{"formula": "MoPd6Zn", "sg": "P4/mmm, tetragonal", "xc": "r²SCAN+rVV10+SOC", "density of states within about 0.4 eV of the Fermi level [states/eV per atom]": 0.562}
{"formula": "Mg6PtAg2", "sg": "P-3m1, trigonal", "xc": "SevenNet-l3i5 (machine-learned potential)", "volume [Å³/atom]": 19}
{"formula": "TaWS2Te2", "sg": "P3m1, trigonal", "case": "As replacing Te (site 2 of 4), site fraction 1/12", "xc": "DFT (LDA)", "remark": "doubtful: the average over energy may be far from the value at the Fermi level itself, and can even change the other way", "density of states within about 0.4 eV of the Fermi level [states/eV per atom]": 0.524}
{"formula": "Ti3GaO", "sg": "Cmcm, orthorhombic", "case": "Nb replacing Ti (site 2 of 2), site fraction 1/18", "xc": "HSE12", "density of states within about 0.4 eV of the Fermi level [states/eV per atom]": 0.396}
{"formula": "SnHgS2 (110) surface", "sg": "P-1, triclinic", "case": "film thickness 9.2 Å", "xc": "r²SCAN-L", "density of states within about 0.2 eV of the Fermi level [states/eV per atom]": 0.179}
{"formula": "cubic rubidium hexafluorotitanate(IV)", "case": "neutral Ti monovacancy, 36-atom supercell", "xc": "TASK", "net spin moment of the cell [μB]": 2, "largest spin moment on one atom [μB]": 0.670}
{"formula": "YSc3In2N6", "sg": "P-3m1, trigonal", "xc": "DFT (r2SCAN)", "lattice constant a [Å]": 3.286, "lattice constant c [Å]": 15.81}
{"formula": "ordered ScSe0.25S0.75", "sg": "Pm-3m, cubic", "case": "Hf replacing Sc (next to 6 S), site fraction 1/16", "xc": "DFT-PBEsol", "density of states within about 0.4 eV of the Fermi level [states/eV per atom]": 0.555}
{"formula": "Zr4NbC5", "sg": "R-3m", "case": "neutral C vacancy (site 2 of 3), 30-atom cell, from the pure elements", "xc": "r²SCAN+D3(BJ)", "defect formation energy [eV]": 1.3}
{"formula": "MgB4 (magnesium tetraboride)", "sg": "Pnma, orthorhombic", "case": "Cu replacing Mg, site fraction 1/8", "xc": "DFT (r2SCAN)", "theoretical widest gap near the Fermi level [eV]": 0.292, "theoretical gap between filled and empty levels [eV]": 0.000}
{"formula": "GaAlCl4", "sg": "P21/c", "case": "O substituting for Cl (site 2 of 4), 1 in 16", "xc": "B1WC", "theoretical widest gap near the Fermi level [eV]": 2.482, "theoretical gap between filled and empty levels [eV]": 1.867, "net spin moment of the cell [μB]": 1, "largest spin moment on one atom [μB]": 0.430}
{"formula": "CaHfN2", "sg": "R-3m, rhombohedral", "case": "P replacing N, site fraction 1/14", "xc": "HISS", "theoretical widest gap near the Fermi level [eV]": 1.666, "theoretical gap between filled and empty levels [eV]": 1.666}
{"formula": "Sc2IrAl (110) surface", "sg": "P4/mmm, tetragonal", "case": "film thickness 4.7 Å", "xc": "r²SCAN+rVV10", "theoretical band gap [eV]": 0.0}
{"formula": "PbSnSSe", "sg": "R3m, rhombohedral", "xc": "DFT (r2SCAN)", "theoretical gap between filled and empty levels [eV]": 0.116}
{"formula": "β-wolfram", "xc": "TASK", "density of states within about 0.4 eV of the Fermi level [states/eV per atom]": 0.345}
{"formula": "Ir5Rh4Co (101) surface", "sg": "P4/mmm, tetragonal", "case": "film thickness 10.6 Å", "xc": "DFT-PBEsol", "net moment [μB/atom]": 0.1}
{"formula": "RuPt2Au (11-20) surface", "sg": "R-3m, rhombohedral", "case": "film thickness 4.1 Å", "xc": "PET-OMAD-S (machine-learned potential)", "surface energy [J/m2]": 2.2}
{"formula": "Hf2ZrC2N", "sg": "P-3m1, trigonal", "xc": "DFT (r2SCAN)", "volume [Å³/atom]": 12}
{"formula": "Pt2CuAl3", "sg": "P-4m2", "case": "Ge substituting for Al (next to 4 Pt), 1 in 12", "xc": "DFT-PBEsol", "substitution energy [eV]": 0.7}
{"formula": "TiNbGe", "sg": "P4/nmm, tetragonal", "xc": "DFT (r2SCAN)", "lattice constant a [Å]": 3.649, "lattice constant c [Å]": 7.364, "density [g/cm³]": 7.229, "mean distance to the nearest neighbour [Å]": 2.647, "shortest distance between two atoms [Å]": 2.580}
{"formula": "ordered GaP0.125As0.875", "sg": "Fmm2, orthorhombic", "case": "neutral P antisite on the As site (site 1 of 3), 32-atom supercell", "xc": "DFT (r2SCAN)", "mean outward shift of the defect site's first shell of neighbours [Å]": -0.062, "largest shift of a host atom [Å]": 0.066}
{"formula": "WMo4Si3 (101) surface", "sg": "I4/mcm, tetragonal", "case": "film thickness 8.7 Å", "xc": "r²SCAN+SOC", "remark": "doubtful: it includes the strain energy of another functional's geometry", "surface energy [J/m2]": 2.4}
{"formula": "TiSi7C8", "sg": "Cm, monoclinic", "case": "neutral C monovacancy (site 4 of 8), 32-atom supercell", "xc": "DD-RSH-CAM", "theoretical widest gap near the Fermi level [eV]": 1.249, "theoretical gap between filled and empty levels [eV]": 0.140}
{"formula": "Pd3Se2", "sg": "R32", "case": "neutral Pd-on-Se antisite, 45-atom cell", "xc": "DFT (r2SCAN)", "density of states within about 0.4 eV of the Fermi level [states/eV per atom]": 0.492}